With r2SCAN, we obtain for a crystalline NbAlN₂/alumina gate stack, with 7 interfacial O atoms per nm² (remark: a learned potential made the glass) a work function Φ of the detached electrode of 5.583 eV. Calculations on a crystalline V₃TaN₄/zirconia gate stack with r2SCAN (remark: a learned potential made the glass) yield a work function Φ of the detached electrode of 3.105 eV and an unrelaxed W_sep of 2.161 J/m2. Calculations on a tantalum trialuminide/hafnium oxide gate stack with r2SCAN (remark: a learned potential made the glass) yield a work function Φ of the detached electrode of 4.179 eV and an unrelaxed W_sep of 2.033 J/m2. Calculations on a largely disordered Pt₃Zr/zirconia gate stack, with 4.5 interfacial O atoms per nm² with r2SCAN (remark: a learned potential made the glass) yield a work function Φ of the detached electrode of 4.878 eV. Calculations on a crystalline Zr₃NbN₄/alumina gate stack with r2SCAN (remark: a learned potential made the glass) yield a work function Φ of the detached electrode of 2.336 eV and an unrelaxed W_sep of 1.524 J/m2. Calculations on a largely disordered PtTi/hafnium oxide gate stack, with 2 interfacial O atoms per nm² with r2SCAN (remark: a learned potential made the glass) yield a work function Φ of the detached electrode of 4.257 eV and an unrelaxed W_sep of 4.711 J/m2. Calculations on a crystalline MoZrN₂/zirconia gate stack, with 4.5 interfacial O atoms per nm² with r2SCAN (remark: a learned potential made the glass) yield a work function Φ of the detached electrode of 5.559 eV. With r2SCAN, we obtain for a crystalline Mo₃AlC₄/alumina gate stack, with 2 interfacial O atoms per nm² (remark: a learned potential made the glass) a work function Φ of the detached electrode of 4.820 eV and an unrelaxed W_sep of 2.261 J/m2. With r2SCAN, we obtain for a crystalline BeCr/alumina gate stack, with 2 interfacial O atoms per nm² (remark: a learned potential made the glass) a work function Φ of the detached electrode of 4.728 eV and an unrelaxed W_sep of 2.284 J/m2. Calculations on a crystalline lutetium/hafnium oxide gate stack with r2SCAN (remark: a learned potential made the glass) yield a work function Φ of the detached electrode of 3.144 eV and an unrelaxed W_sep of 4.686 J/m2. With r2SCAN, we obtain for largely disordered CaSr on amorphous ZrO2 (remark: a learned potential made the glass) a work function Φ of the detached electrode of 2.772 eV and an unrelaxed W_sep of 3.717 J/m2. With r2SCAN, we obtain for a crystalline NiW/zirconia gate stack, with 2 interfacial O atoms per nm² (remark: a learned potential made the glass) a work function Φ of the detached electrode of 4.950 eV and an unrelaxed W_sep of 3.117 J/m2. Calculations on a crystalline HfZrC₂/hafnium oxide gate stack, with 7 interfacial O atoms per nm² with r2SCAN (remark: a learned potential made the glass) yield a work function Φ of the detached electrode of 5.135 eV. Calculations on largely disordered Hf3Pt on amorphous ZrO2 with 2 O/nm² between them with r2SCAN (remark: a learned potential made the glass) yield a work function Φ of the detached electrode of 3.620 eV and an unrelaxed W_sep of 4.674 J/m2. With r2SCAN, we obtain for a largely disordered IrZr/zirconia gate stack, with 4.5 interfacial O atoms per nm² (remark: a learned potential made the glass) a work function Φ of the detached electrode of 4.213 eV. With r2SCAN, we obtain for a largely disordered PbTi/zirconia gate stack, with 7 interfacial O atoms per nm² (remark: a learned potential made the glass) a work function Φ of the detached electrode of 4.646 eV. With r2SCAN, we obtain for a Ta₃Ir/hafnium silicate gate stack (remark: a learned potential made the glass) a work function Φ of the detached electrode of 4.051 eV and an unrelaxed W_sep of 2.216 J/m2. With r2SCAN, we obtain for a crystalline HfScN₂/zirconia gate stack, with 4.5 interfacial O atoms per nm² (remark: a learned potential made the glass) a work function Φ of the detached electrode of 5.461 eV. Calculations on a crystalline Ir₃W/zirconia gate stack, with 7 interfacial O atoms per nm² with r2SCAN (remark: a learned potential made the glass) yield a work function Φ of the detached electrode of 6.429 eV and an unrelaxed W_sep of 2.769 J/m2. With r2SCAN, we obtain for a crystalline PtW/hafnium oxide gate stack, with 7 interfacial O atoms per nm² (remark: a learned potential made the glass) a work function Φ of the detached electrode of 5.985 eV and an unrelaxed W_sep of 2.585 J/m2. Calculations on crystalline Al3Ti on amorphous HfSiO4 with 7 O/nm² between them with r2SCAN (remark: a learned potential made the glass) yield a work function Φ of the detached electrode of 4.264 eV and an unrelaxed W_sep of 1.560 J/m2. Calculations on a largely disordered Hf₃Au/alumina gate stack, with 2 interfacial O atoms per nm² with r2SCAN (remark: a learned potential made the glass) yield a work function Φ of the detached electrode of 3.862 eV and an unrelaxed W_sep of 3.759 J/m2. Calculations on a crystalline MoWN₂/zirconia gate stack with r2SCAN (remark: a learned potential made the glass) yield a work function Φ of the detached electrode of 3.768 eV and an unrelaxed W_sep of 2.426 J/m2. Calculations on a crystalline HfYN₂/alumina gate stack with r2SCAN (remark: a learned potential made the glass) yield a work function Φ of the detached electrode of 2.419 eV and an unrelaxed W_sep of 1.901 J/m2. With r2SCAN, we obtain for a Ca₃Sr/hafnium oxide gate stack (remark: a learned potential made the glass) a work function Φ of the detached electrode of 2.784 eV. With r2SCAN, we obtain for RuV on amorphous Al2O3 (remark: a learned potential made the glass) a work function Φ of the detached electrode of 4.058 eV and an unrelaxed W_sep of 2.257 J/m2. Calculations on a crystalline Nb₃ScN₄/alumina gate stack, with 2 interfacial O atoms per nm² with r2SCAN (remark: a learned potential made the glass) yield a work function Φ of the detached electrode of 4.750 eV and an unrelaxed W_sep of 3.065 J/m2. With r2SCAN, we obtain for Fe3Ta on amorphous ZrO2 (remark: a learned potential made the glass) a work function Φ of the detached electrode of 4.045 eV and an unrelaxed W_sep of 3.025 J/m2. Calculations on crystalline Hf3Sc on amorphous Al2O3 with r2SCAN (remark: a learned potential made the glass) yield a work function Φ of the detached electrode of 4.109 eV and an unrelaxed W_sep of 4.039 J/m2. Calculations on a largely disordered lutetium/alumina gate stack, with 7 interfacial O atoms per nm² with r2SCAN (remark: a learned potential made the glass) yield a work function Φ of the detached electrode of 3.223 eV. With r2SCAN, we obtain for a crystalline Ir₃Cu/hafnium oxide gate stack, with 2 interfacial O atoms per nm² (remark: a learned potential made the glass) a work function Φ of the detached electrode of 5.739 eV and an unrelaxed W_sep of 1.431 J/m2. With r2SCAN, we obtain for a CoNb/hafnium oxide gate stack (remark: a learned potential made the glass) a work function Φ of the detached electrode of 3.796 eV and an unrelaxed W_sep of 2.819 J/m2.